An Al substitutional on B (Al_B) in MnB2TiO6 (R-3) (with 7.14% aluminum) was studied in HSE06, where its calculated widest gap near the Fermi level equals 3.402 eV, its calculated gap between filled and empty levels equals 3.402 eV, its net spin moment of the cell equals 35 μB and its largest spin moment on one atom equals 4.482 μB.
Within HSE06, the (110) surface of V3W (Fm-3m) (4.3 Å film) (remark: doubtful: it includes the strain energy of another functional's geometry) is found to have a surface energy of 3.01 J/m².
The neutral N interstitial (N_i) in Ba2Mg6Ge3 (P31m) (33-site supercell) was studied in optB88-vdW, where its density of states within about 0.4 eV of the Fermi level equals 0.343 states/eV per atom.
Within r²SCAN, a Lu substitutional on La (Lu_La) (6-fold site) in La3Pt9AlB2 (P-3m1) (1 out of 6) is found to have a lattice constant a of 5.776 Å, a lattice constant c of 9.259 Å and a change in volume per atom of -1.508 %.
Within PBEsol, Al5S8 (001) (F-43m) (film thickness 14.7 Å) is found to have a work function of 6.09 eV.
Sc2ZnGa (110) (Fm-3m) (film thickness 11.7 Å) was studied in HISS, where its calculated band gap equals 0.00 eV.
A Ni substitutional on Pt (Ni_Pt) in MoPt4 (C2/m) (1 out of 24) was studied in r²SCAN, where its substitution energy equals 0.20 eV.
Within PBEsol, BaCu2HfSe4 (100) (I222) (film thickness 12.6 Å) is found to have an ionization potential of 5.16 eV.
Tl2MnBrCl5 (I4mm) was studied in PBEsol, where its density equals 5.330 g/cm³, its mean distance to the nearest neighbour equals 2.525 Å, its lattice constant a equals 6.801 Å, its lattice constant c equals 9.711 Å, its mean distance from Br to its nearest neighbour equals 2.422 Å and its mean distance from Cl to its nearest neighbour equals 2.250 Å.
Within PBEsol, Hg2SiS4 (101) (I-42m) (film thickness 10.1 Å) is found to have a calculated band gap of 1.65 eV.
Au6InSn3 (110) (Cmc21) (film thickness 13.9 Å) was studied in HSE06, where its density of states within about 0.2 eV of the Fermi level equals 0.296 states/eV per atom.
PdAu6Al (Fmmm) was studied in HSE06, where its density of states within about 0.4 eV of the Fermi level equals 0.260 states/eV per atom.